{"compound": "distorted form of the adsorbate-free c-TaN(100) surface", "system": "surface Ta atom (bonded to 4 N, and to O and C of the adsorbate; 0.5 Å below the adsorbate-free surface's top heavy atom; one of 2 alike) beside intact adsorbed CO2, surface coverage 0.65 nm⁻²", "method": "PBEsol ΔSCF on r2SCAN+rVV10 geometries", "remark": "its lab check passed, but had no case like this; the thin slab distorts; the surface is metastable, as it has a lower form; the slab is probably too thin, so it may be 0.4 eV off; a bond of the surface opens", "Ta 4f7/2 CLS relative to the substrate component [eV]": -0.25}